Calculated properties

Calculations on substitutional In on the Al site (In(Al)) in AlSc2YO6 in R3 (substitution level 1/4) with DFT-r2SCAN yield a substitutional energy of 3.41 eV.
Calculations on Hf substituting for Mo (site 2 of 2) in Zn3Mo2O9 in P21/m (1 in 4) with DFT-r2SCAN (remark: doubtful) yield a substitutional energy of 1.27 eV.